Computed values

NaLi2LuP2 (space group P-3m1) was studied in TASK, where its calculated smallest valence-to-conduction band gap at the same k-point equals 2.470 eV.
Within HSE12s, Cd3Mg2STe4 (space group Cm) is found to have a calculated smallest valence-to-conduction band gap at the same k-point of 2.016 eV.
Bi3SbSeTe5 (space group Pm) (under biaxial strain of +1% in the (001) plane) was studied in rev-vdW-DF2 (remark: doubtful: the gap is so narrow that the bands may be crossed or inverted), where its calculated smallest valence-to-conduction band gap at the same k-point equals 0.060 eV.
MgTl2CdF6 (space group P4/mmm) (under 3 GPa pressure) was studied in LDA, where its calculated smallest valence-to-conduction band gap at the same k-point equals 3.600 eV.